Simulation summary

| compound | system | theory | remark | core-level C 1s binding energy (from the vacuum level of the adsorbate-free surface, calibrated to one measured line) [eV] |
|---|---|---|---|---|
| silanol-terminated SiO2 (α-cristobalite, (101) face) with 4.9 single ≡Si–OH sites per nm² | C atom (bonded to 3 H and C; one of 3 alike) of intact adsorbed AlEt3, adsorption density 0.61 nm⁻² | PBEsol ΔSCF on r2SCAN+rVV10 geometries | its lab check passed, but had no case like this | 289.42 |